DFT results

r²SCAN+rVV10 predicts that the reaction Al* + 3 F* + 2 HCl(g) → Al vacancy + AlFCl2(g) + 2 HF(g) at a top Al atom (originally bonded to 2 O and 2 F) on am-Al2O3 with 7.2 F per nm² of surface (1.11 nm² surface cell) (remark: this method missed its lab check on which materials etch; one patch of a glass that a learned potential made; the surface is metastable, as it has a lower form) has a net reaction energy per atom removed of 3.76 eV. DFT (PBEsol) predicts that interstitial C at the coincidence interface of Si-terminated CoSi2(111) with N-terminated wurtzite AlN(000-1) (one solute atom per 1.10 nm², with AlN strained 0.7% and 0.7% to fit a 9:13 surface-cell match at 13.9° rotation) (remark: the same calculation in r2SCAN missed its lab check; an idealized interface, with no sites tried inside the AlN; the conductor would break within itself first; includes a transfer of charge that parted faces wouldn't have) has a Rice-Wang change in cleavage work per impurity atom (negative when embrittling), impurity left on the AlN side of the cleaved interface of -3.15 eV. PBE0-D3(BJ)/SMD//B3LYP-D4 with no outer waters gives the aqueous conversion of [Fe(CN)(H2O)5]²⁺ (octahedral, sextet, ligand bound by 1 C) to [Fe(HCN)(OH)(H2O)5]²⁺ (pentagonal bipyramidal, sextet, ligand bound by 1 N, protonated at C) (balanced by liquid water; ligand, in any protonation state: cyanide) (remark: not checked against measurements) a standard-state Gibbs free energy change (25 °C) of 22.1 kJ/mol. detailed balance with unit sticking on RPBE//rev-vdW-DF2 predicts that adsorbed Al(C2H5)Cl2 on Al-terminated RuAl(100) (remark: the same calculation in rev-vdW-DF2 missed its lab check on binding energies) has a log10 of the desorption rate constant in s⁻¹ at 200 °C of 4.9, a log10 of the desorption rate constant in s⁻¹ at 300 °C of 7.1 and a log10 of the desorption rate constant in s⁻¹ at 400 °C of 8.7. HSE06 + Boltzmann transport with a constant relaxation time predicts that Rh2LaB2C [I4/mmm, #139] (at the r2SCAN equilibrium geometry) (remark: the same calculation in r2SCAN missed its lab check on Hall coefficients for a constant mean free path) has an ordinary low-field Hall coefficient R_H for B ∥ a at 295 K (negative for electrons) of 0.722 ×10⁻¹⁰ m³/C, an ordinary weak-field Hall coefficient at 295 K with the field along the c axis (negative for electron-like carriers) of 1.93 ×10⁻¹⁰ m³/C and a direction-averaged ordinary low-field Hall coefficient R_H at 295 K (negative for electrons) of 1.13 ×10⁻¹⁰ m³/C. DFT (LDA) gives lanthanum and niobium co-doped Hf0.5Zr0.5O2, monoclinic P21/c polymorph, 12.5% and 12.5% of cation sites respectively (zero stress, one Hf12Zr12La4Nb4O64 special quasirandom structure (SQS)) (remark: not checked against measurements) an energy above the polar orthorhombic phase (Pca2_1) of 1.6 meV per formula unit. DFT (r2SCAN) gives gallium-doped Si3Ge (P-4m2) containing 2.5×10²⁰ cm⁻³ of substitutional Ga_Ge (2.08% of that sublattice) (ordered alloy, periodic dopants in charge state q = 0, undoped lattice parameters from r2SCAN, w/o SOC) (remark: not checked against measurements) a hole–dopant scattering potential (rms matrix element × cell volume) for states 0.40 Å⁻¹ apart and 0.08 eV from the band edge of 200 eV Å³. transition-state theory on optB88-vdW//r²SCAN+rVV10 predicts that the reaction O-[C3H9Si]* + Ir(acac)3 → O-Ir(acac)2* + [C3H9Si]acac (Ir(acac)3 = tris(acetylacetonato)iridium) at a full inhibitor layer of (dimethylamino)trimethylsilane (bound by SiMe3(NMe2) + H* → SiC3H9* + C2H7N; 2.8 per nm²), less one molecule per cell, on amorphous SiO2 with 4.1 OH per nm² (1.45 nm² cell, gas at 10 Pa) (remark: not checked against measurements; a higher saddle may lie on the way; one patch of a glass that a learned potential made; the slab has a lower form; with estimated vibrations) has a log10(net TOF / s⁻¹) at 150 °C, without competing reactions of -29.6, a log10(net TOF / s⁻¹) at 250 °C, without competing reactions of -24.8 and a log10(net TOF / s⁻¹) at 350 °C, without competing reactions of -21.6.